## SiO2 (amorphous, Si:OH = 6:1, model formula Si36O75H6), reaction Si-O + H2O → Si-OH + H-O of one molecule with one Si-O bond, single reaction site picked for a low TS: breaking bond 1.63 Å, first shell of attacked Si 4 O, first shell of leaving O 2 Si, angle at leaving atom 138°
rev-vdW-DF2 on r²SCAN+rVV10 geometries results
remark: barely checked against measurements; the glass is a bond-switching model; probably about 0.2 eV too low, to judge by coupled cluster on molecules
transition-state energy relative to the gas-phase molecule and pristine glass: 0.40 eV
reaction barrier measured from the molecule's most stable state beside the bond: 0.73 eV

## a shorted capacitor of polar (Pca21) ZrO2 (001) between C-ended TaC(111) electrodes, 8 cation planes thick, rock-salt TaC strained to fit the film, abrupt single-domain model, polarization counted from cubic fluorite
LDA on r²SCAN+rVV10 geometries results
remark: not checked against measurements; an electrode reconstructed
out-of-plane electric field in the film (negative when opposite to the polarization): 0.1 MV/cm

## B–H bond scission of BH* to B* + H* over Cu(111)
rev-vdW-DF2 results
B–H distance in the transition state, breaking bond: 1.91 Å
ν‡ (magnitude of the imaginary frequency, fixed slab): 594 cm^-1
q_Bader(ads) at the TS: -0.24 e
E_ZPE(TS) − E_ZPE(IS): -0.09 eV

## θ-CuAl2 [I4/mcm], Fe on Al's site
DFT (PBEsol) results
remark: not checked against measurements
change in defect formation energy at -1.5% volumetric strain under hydrostatic deformation: -67 meV
change in defect formation energy at +1.5% volumetric strain under hydrostatic deformation: 64 meV
ΔE_f at -2% biaxial strain in the (001) plane: -56 meV
ΔE_f at +2% biaxial strain in the (001) plane: -6 meV
strain-induced shift in formation energy, uniaxial stress along [100], ε = -1%: -8 meV
strain-induced shift in formation energy, uniaxial stress along [100], ε = +1%: 1 meV

## zinc-blende-type AlN alloyed with Sb at a cation fraction of 16.7%, fully relaxed, single Al40Sb8N48 SQS
r2SCAN meta-GGA results
remark: not checked against measurements
ΔE relative to wurtzite: 11.4 meV per formula unit

## low-density amorphous InGaZnO4 (4.75 g/cm³), In atom (neighbours O at 2.09, 2.09, 2.13 and 2.13 Å; nearest metal Zn at 3.16 Å; 1.95 Å from the defect) at an O vacancy (charge +1; the missing O was bonded to 2 In and 1 Ga; nearest metals Ga at 1.7 Å, In at 2.0 Å, In at 2.3 Å, Ga at 3.3 Å and Zn at 3.8 Å)
r2SCAN meta-GGA results
remark: a learned potential made the glass; this form is never the stable one in HSE06
integrated s spin density within the atom's PAW sphere: 0.038 electrons
p-orbital spin population in the atom's PAW sphere: 0.030 electrons
net spin of d character in the atom's projector augmented-wave sphere: 0.010 electrons

## transition state of the gas-phase ligand exchange Cu(acac)2 + AlH3 → CuH(acac) + AlH2(acac), doublet path, step 1 of 2; acac: acetylacetonate
ωB97X-D3(BJ) results
magnitude of the imaginary wavenumber: 63 cm^-1
internuclear distance R(Cu–Al) of the additional bond between the two reactant fragments: 2.74 Å
MBO(Cu–Al) for the additional bond between reactants 1 and 2: 0.16
q_Hirshfeld (first reactant fragment): 0.27 e
total spin population on the atoms of the first reactant: 0.98

## GeCl3⁻ formation from gaseous Ge(GeH3)Cl3 by electron-induced dipolar dissociation with loss of GeH3⁺
r²SCAN-D4//ωB97X-D3(BJ) results
remark: not checked against measurements
thermochemical threshold E_th(0 K): 7.14 eV

## gas-phase dissociative electron attachment e⁻ + RuCpEt → RuEt + Cp⁻
B2GP-PLYP-D3(BJ)//ωB97X-D3(BJ) results
remark: not checked against measurements; a species has a lower, rearranged form
thermochemical threshold E_th(0 K): 2.70 eV

## monoclinic HfO2 [No. 14], interstitial H neighboring a La substitutional on Hf, total magnetic moment 1 μB for q = -1 and 0 μB for q = -2, metastable configuration at q = -1
HSE06 hybrid DFT results
remark: one charge is never the lowest (negative U); the host also self-traps holes; such barriers missed their lab check, and real ones can be far lower
classical thermal barrier for hole capture from the 1D configuration-coordinate model, starting charge state -2: 0.33 eV
activation barrier for capture of a hole at charge -2, Marcus model: 0.07 eV

## NiSi2, (112) surface, structure: fluorite (C1), reconstruction: none, vicinal to: (111), terrace termination: full Si-Ni-Si layer, edge termination: third lowest in PBEsol energy at mid-range μ, least coordinated atom: Ni (CN 4), Si deficiency relative to bulk and terraces: 1 per period
r²SCAN+rVV10 on rescaled PBEsol geometries results
remark: not checked against measurements
E_surf (chemical potentials midway between the pure elements' limits): 1.74 J/m2

## AlH2* dissociation to AlH* + H* at the (111) surface of platinum
rev-vdW-DF2 results
Al–H distance in the transition state, breaking bond: 2.56 Å
ν‡ (magnitude of the imaginary frequency, fixed slab): 259 cm^-1
q_Bader(ads) at the TS: 1.42 e
E_ZPE(TS) − E_ZPE(IS): -0.02 eV